the study of a defect in HSE06 (with r2SCAN's lattice and size correction) predicts that Ge_Al in tetragonal Al2MgO4 (P4122) has a defect's donor level by HSE06, below the conduction-band bottom of 1.93 eV, a defect's acceptor level by HSE06, above the valence-band top of 5.12 eV and a defect's deepest level by HSE06, from the nearer band edge of 1.93 eV.
the study of a defect in HSE06 (on r2SCAN's structures) predicts that V_S in tetragonal Cd3Cu2Ge2S8 (P-4) has a defect's donor level by HSE06, below the conduction-band bottom of 1.61 eV and a distance of the anion vacancy's deepest level from a band edge, by HSE06 of 0.37 eV.
the study of a defect in HSE06 (with r2SCAN+rVV10's lattice and size correction) gives H_i in tetragonal TaCu2AgTe4 (P-42m) a defect's donor level by HSE06, below the conduction-band bottom of 1.42 eV, a defect's acceptor level by HSE06, above the valence-band top of 0.72 eV, a defect's deepest level by HSE06, from the nearer band edge of 0.72 eV and a formation energy of interstitial H⁺ at the valence-band top, from H2 gas, by HSE06 of 1.74 eV.
the study of a defect in HSE06 (with r2SCAN+rVV10's lattice and size correction) predicts that H_i in hexagonal MoW3S8 (P-6m2) has a defect's donor level by HSE06, below the conduction-band bottom of 0.43 eV, a defect's acceptor level by HSE06, above the valence-band top of 1.16 eV, a defect's deepest level by HSE06, from the nearer band edge of 0.43 eV and a formation energy of interstitial H⁺ at the valence-band top, from H2 gas, by HSE06 of 1.51 eV.
the study of a defect in HSE06 (with r2SCAN+rVV10's lattice and size correction) gives interstitial H in CdZnTe2 (R3m) a defect's donor level by HSE06, below the conduction-band bottom of 0.69 eV, a defect's acceptor level by HSE06, above the valence-band top of 1.01 eV, a defect's deepest level by HSE06, from the nearer band edge of 0.69 eV and a formation energy of interstitial H⁺ at the valence-band top, from H2 gas, by HSE06 of 1.23 eV.
the study of a defect in HSE06 (with r2SCAN+rVV10's lattice and size correction) gives interstitial H in Ca4Sn3Te7 (R-3m) a defect's donor level by HSE06, below the conduction-band bottom of 1.23 eV, a defect's acceptor level by HSE06, above the valence-band top of 0.36 eV, a defect's deepest level by HSE06, from the nearer band edge of 0.36 eV and a formation energy of interstitial H⁺ at the valence-band top, from H2 gas, by HSE06 of 1.67 eV.
the study of a defect in HSE06 (with r2SCAN's lattice and size correction) predicts that N_O in B1 SrO has a defect's donor level by HSE06, below the conduction-band bottom of 3.62 eV, a defect's acceptor level by HSE06, above the valence-band top of 2.56 eV and a defect's deepest level by HSE06, from the nearer band edge of 2.23 eV.
the study of a defect in HSE06 (with r2SCAN's lattice and size correction) gives Rb_Sr in tetragonal TiSrO3 a defect's donor level by HSE06, below the conduction-band bottom of 2.98 eV, a defect's acceptor level by HSE06, above the valence-band top of 0.41 eV and a defect's deepest level by HSE06, from the nearer band edge of 0.41 eV.
the study of a defect in HSE06 (on r2SCAN's structures) gives Al on Ti's site in SrPb2NdGaTi3O12 (P1) (remark: 4f levels left out) a defect's donor level by HSE06, below the conduction-band bottom of 3.40 eV, a defect's acceptor level by HSE06, above the valence-band top of 0.42 eV and a defect's deepest level by HSE06, from the nearer band edge of 0.42 eV.
the study of a defect in HSE06 (with r2SCAN+rVV10's lattice and size correction) gives H_i in orthorhombic MgCu2SiTe4 (Pmn21) a defect's donor level by HSE06, below the conduction-band bottom of 1.24 eV, a defect's acceptor level by HSE06, above the valence-band top of 0.41 eV, a defect's deepest level by HSE06, from the nearer band edge of 0.41 eV and a formation energy of interstitial H⁺ at the valence-band top, from H2 gas, by HSE06 of 1.53 eV.
the study of a defect in HSE06 (on r2SCAN's structures) predicts that V_Se in orthorhombic ScYOSe2 (Pnma) has a defect's donor level by HSE06, below the conduction-band bottom of 0.17 eV and a distance of the anion vacancy's deepest level from a band edge, by HSE06 of 0.74 eV.
the study of a defect in HSE06 (with r2SCAN's lattice and size correction) predicts that Si_P in orthorhombic Al3InP4 (Pmn21) has a defect's donor level by HSE06, below the conduction-band bottom of 2.36 eV, a defect's acceptor level by HSE06, above the valence-band top of 0.47 eV and a defect's deepest level by HSE06, from the nearer band edge of 0.47 eV.
the study of a defect in HSE06 (with r2SCAN's lattice and size correction) gives interstitial H in wurtzite BeTe (P63mc) a defect's donor level by HSE06, below the conduction-band bottom of 2.22 eV, a defect's acceptor level by HSE06, above the valence-band top of 0.70 eV, a defect's deepest level by HSE06, from the nearer band edge of 0.70 eV and a formation energy of interstitial H⁺ at the valence-band top, from H2 gas, by HSE06 of 1.66 eV.
the study of a defect in HSE06 (with r2SCAN+rVV10's lattice and size correction) predicts that Ge_As in wurtzite AlAs has a defect's donor level by HSE06, below the conduction-band bottom of 2.37 eV, a defect's acceptor level by HSE06, above the valence-band top of 0.43 eV and a defect's deepest level by HSE06, from the nearer band edge of 0.43 eV.
a hydrogen-like model (on r2SCAN+rVV10's band mass) gives interstitial H in Cu2HgGeTeSe3 (Cm) (remark: a hydrogen-like estimate) a defect's donor level by HSE06, below the conduction-band bottom of 0.00 eV and a defect's deepest level by HSE06, from the nearer band edge of 0.00 eV.
the study of a defect in HSE06 (with r2SCAN+rVV10's lattice and size correction) predicts that V_S in tetragonal HgAg2SiS4 (I-4) has a defect's donor level by HSE06, below the conduction-band bottom of 1.49 eV, a defect's acceptor level by HSE06, above the valence-band top of 1.81 eV and a distance of the anion vacancy's deepest level from a band edge, by HSE06 of 0.50 eV.